Calculated properties

SevenNet-0 (machine-learned potential) run on tetragonal LuPrSn₆ in #123, -0.8% isotropic strain within the (001) plane finished: strain energy per atom = 0.282 meV per atom, mean in-plane stress σ_∥ (positive = tensile) = -0.183 GPa
r²SCAN run on orthorhombic CrNbO₄ in #65, +2.25% [010] uniaxial strain, lateral dimensions fixed finished: maximum atom-resolved spin moment = 2.850 Bohr magnetons
GGA-PBE run on BaPbZr2O6 in Pmm2, -3.6% uniaxial strain along [100], other dimensions held finished: strain energy per atom = 16.92 meV per atom, uniaxial stress (tension positive) = -10.18 GPa
GGA-PBE run on cubic Laves phase SrIr₂, uniaxial strain ε = -2.4% along [111] (remark: doubtful: the average over energy may be far from the value at the Fermi level itself, and can even change the other way) finished: density of states within about 0.2 eV of the Fermi energy = 1.050 states/eV per atom